Computed values

Task: estimate the r2SCAN result for Sc8As3Se4 in C2/m.
Answer: formation energy from the elements -1.63 eV atom⁻¹

Q: What does HSE06 give for Sb substituting for As (next to 1 As and 3 Pd) in IrPd3As8 in R-3 (1 in 16)?
A: The energy of substitution is 0.18 eV.